DFT results

| Compound | Theory | Remark | Energy of formation from SiH4(g), HBr(g) and H2(g) [eV] |
|---|---|---|---|
| SiH2Br(ads) on Mo3Si(110) with Si termination | optB88-vdW//rev-vdW-DF2 | the same calculation in rev-vdW-DF2 missed its lab check | -2.00 |